MACE-MPA-0 (machine-learned potential) run on tetragonal Ag4In3 (No. 107) (remark: doubtful: it relaxed to a cell whose proportions differ from the given one's by over 8%) finished: formation energy per atom = 0.01 eV per atom
GGA-PBEsol run on InSbF6 (C2/m) finished: formation energy per atom = -2.39 eV per atom